Computed values

We ran r²SCAN + spin-orbit coupling on electrons in Rb2Pd(NO2)2Cl2 (space group Cmce) and found that its thermoelectric power (TEP) at room temperature with doping of 1e+18 per cubic centimetre is -712 uV/K, its thermoelectric power (TEP) at room temperature with doping of 1e+19 per cubic centimetre is -514 uV/K, its thermoelectric power (TEP) at room temperature with doping of 1e+20 per cubic centimetre is -316 uV/K and its thermoelectric power (TEP) at room temperature with doping of 1e+21 per cubic centimetre is -125 uV/K.
When mobile electrons in tetragonal Bi<sub>2</sub>NdO<sub>4</sub>I (space group P4/mmm) is calculated with hybrid DFT (HSE06), the thermoelectric power (TEP) at room temperature with doping of 1e+18 per cubic centimetre is -321 uV/K, the thermoelectric power (TEP) at room temperature with doping of 1e+19 per cubic centimetre is -142 uV/K and the thermoelectric power (TEP) at room temperature with doping of 1e+20 per cubic centimetre is -39 uV/K.
We ran HSE06 + spin-orbit coupling on free holes in monoclinic beryllium diphosphide (space group P2<sub>1</sub>/c) and found that its thermoelectric power (TEP) at room temperature with doping of 1e+18 per cubic centimetre is 516 uV/K, its thermoelectric power (TEP) at room temperature with doping of 1e+19 per cubic centimetre is 319 uV/K, its thermoelectric power (TEP) at room temperature with doping of 1e+20 per cubic centimetre is 134 uV/K and its thermoelectric power (TEP) at room temperature with doping of 1e+21 per cubic centimetre is 28 uV/K.
We ran HSE06 + spin-orbit coupling on holes in C3H4KN7O (space group P21) (remark: The holes are so heavy that they may hop rather than move in bands, which the calculation assumes) and found that its thermoelectric power (TEP) at room temperature with doping of 1e+18 per cubic centimetre is 724 uV/K, its thermoelectric power (TEP) at room temperature with doping of 1e+19 per cubic centimetre is 526 uV/K, its thermoelectric power (TEP) at room temperature with doping of 1e+20 per cubic centimetre is 328 uV/K and its thermoelectric power (TEP) at room temperature with doping of 1e+21 per cubic centimetre is 131 uV/K.
When holes in TaSbO4 (space group Pnna) is calculated with r²SCAN + spin-orbit coupling, the thermoelectric power (TEP) at room temperature with doping of 1e+18 per cubic centimetre is 698 uV/K, the thermoelectric power (TEP) at room temperature with doping of 1e+19 per cubic centimetre is 499 uV/K, the thermoelectric power (TEP) at room temperature with doping of 1e+20 per cubic centimetre is 302 uV/K and the thermoelectric power (TEP) at room temperature with doping of 1e+21 per cubic centimetre is 117 uV/K.
We ran HSE06 + spin-orbit coupling on holes in Bi3Mg2Sb3O14 (space group R-3m) and found that its thermoelectric power (TEP) at room temperature with doping of 1e+18 per cubic centimetre is 727 uV/K, its thermoelectric power (TEP) at room temperature with doping of 1e+19 per cubic centimetre is 529 uV/K, its thermoelectric power (TEP) at room temperature with doping of 1e+20 per cubic centimetre is 331 uV/K and its thermoelectric power (TEP) at room temperature with doping of 1e+21 per cubic centimetre is 137 uV/K.
We ran r²SCAN + spin-orbit coupling on electrons in BaSrTe4 (space group P4/nbm) (remark: The undoped crystal's own electrons and holes change the coefficient by 10 μV/K or more up to 10¹⁸ per cm³ at 600 K and up to 10¹⁹ at 900 K, and the second set's often at heavier doping and lower temperature too. Those values hang on the gap, and on giving electrons and holes the same relaxation time. r2SCAN usually makes a gap too narrow. HSE06 gives these bands a gap of 0.94 eV) and found that its thermoelectric power (TEP) at room temperature with doping of 1e+18 per cubic centimetre is -591 uV/K, its thermoelectric power (TEP) at room temperature with doping of 1e+19 per cubic centimetre is -394 uV/K, its thermoelectric power (TEP) at room temperature with doping of 1e+20 per cubic centimetre is -210 uV/K and its thermoelectric power (TEP) at room temperature with doping of 1e+21 per cubic centimetre is -86 uV/K.
When mobile electrons in orthorhombic PtCaP (space group Pmc2<sub>1</sub>) is calculated with r²SCAN + spin-orbit coupling (remark: The undoped crystal's own electrons and holes change the coefficient by 10 μV/K or more up to 10²⁰ per cm³ at 300 K, up to 10²⁰ at 600 K and up to 10²¹ at 900 K, and the second set's often at heavier doping and lower temperature too. Those values hang on the overlap, and on giving electrons and holes the same relaxation time. r2SCAN can close a real gap. HSE06 gives these bands no gap), the thermoelectric power (TEP) at room temperature with doping of 1e+18 per cubic centimetre is -23 uV/K, the thermoelectric power (TEP) at room temperature with doping of 1e+19 per cubic centimetre is -25 uV/K, the thermoelectric power (TEP) at room temperature with doping of 1e+20 per cubic centimetre is -35 uV/K and the thermoelectric power (TEP) at room temperature with doping of 1e+21 per cubic centimetre is -49 uV/K.
When free holes in t-sodium thiophosphate is calculated with HSE06 + spin-orbit coupling, the thermoelectric power (TEP) at room temperature with doping of 1e+18 per cubic centimetre is 588 uV/K, the thermoelectric power (TEP) at room temperature with doping of 1e+19 per cubic centimetre is 392 uV/K, the thermoelectric power (TEP) at room temperature with doping of 1e+20 per cubic centimetre is 211 uV/K and the thermoelectric power (TEP) at room temperature with doping of 1e+21 per cubic centimetre is 81 uV/K.
We ran HSE06 + spin-orbit coupling on mobile electrons in rhombohedral GaCdAsS (space group R3m) and found that its thermoelectric power (TEP) at room temperature with doping of 1e+18 per cubic centimetre is -194 uV/K and its thermoelectric power (TEP) at room temperature with doping of 1e+19 per cubic centimetre is -62 uV/K.
We ran HSE06 + spin-orbit coupling on mobile electrons in baddeleyite-type niobium oxynitride and found that its thermoelectric power (TEP) at room temperature with doping of 1e+18 per cubic centimetre is -531 uV/K, its thermoelectric power (TEP) at room temperature with doping of 1e+19 per cubic centimetre is -336 uV/K, its thermoelectric power (TEP) at room temperature with doping of 1e+20 per cubic centimetre is -169 uV/K and its thermoelectric power (TEP) at room temperature with doping of 1e+21 per cubic centimetre is -93 uV/K.
We ran HSE06 + spin-orbit coupling on free holes in cubic GeAs<sub>4</sub>Se<sub>8</sub> (space group F-43m) and found that its thermoelectric power (TEP) at room temperature with doping of 1e+18 per cubic centimetre is 571 uV/K, its thermoelectric power (TEP) at room temperature with doping of 1e+19 per cubic centimetre is 375 uV/K, its thermoelectric power (TEP) at room temperature with doping of 1e+20 per cubic centimetre is 196 uV/K and its thermoelectric power (TEP) at room temperature with doping of 1e+21 per cubic centimetre is 55 uV/K.
We ran HSE06 + spin-orbit coupling on mobile electrons in tetragonal CuAg<sub>2</sub>AsS<sub>4</sub> (space group I-4) and found that its thermoelectric power (TEP) at room temperature with doping of 1e+18 per cubic centimetre is -281 uV/K, its thermoelectric power (TEP) at room temperature with doping of 1e+19 per cubic centimetre is -114 uV/K, its thermoelectric power (TEP) at room temperature with doping of 1e+20 per cubic centimetre is -62 uV/K and its thermoelectric power (TEP) at room temperature with doping of 1e+21 per cubic centimetre is -38 uV/K.
When mobile electrons in monoclinic potassium molybdate (space group C2/m) is calculated with HSE06 + spin-orbit coupling, the thermoelectric power (TEP) at room temperature with doping of 1e+18 per cubic centimetre is -652 uV/K, the thermoelectric power (TEP) at room temperature with doping of 1e+19 per cubic centimetre is -454 uV/K, the thermoelectric power (TEP) at room temperature with doping of 1e+20 per cubic centimetre is -257 uV/K and the thermoelectric power (TEP) at room temperature with doping of 1e+21 per cubic centimetre is -76 uV/K.
When free holes in half-Heusler BiPdHo is calculated with hybrid DFT (HSE06), the thermoelectric power (TEP) at room temperature with doping of 1e+18 per cubic centimetre is 376 uV/K, the thermoelectric power (TEP) at room temperature with doping of 1e+19 per cubic centimetre is 204 uV/K and the thermoelectric power (TEP) at room temperature with doping of 1e+20 per cubic centimetre is 65 uV/K.
When mobile electrons in B2 barium sulfide is calculated with HSE06 + spin-orbit coupling, the thermoelectric power (TEP) at room temperature with doping of 1e+18 per cubic centimetre is -468 uV/K, the thermoelectric power (TEP) at room temperature with doping of 1e+19 per cubic centimetre is -272 uV/K, the thermoelectric power (TEP) at room temperature with doping of 1e+20 per cubic centimetre is -104 uV/K and the thermoelectric power (TEP) at room temperature with doping of 1e+21 per cubic centimetre is -27 uV/K.